First-principles data

When gaseous IrH(PF3)3⁺ (doublet, cation of: hydridotris(trifluorophosphine)iridium) is calculated with ωB97X-D3(BJ), the θ_max(P–Ir–P) is 162 deg.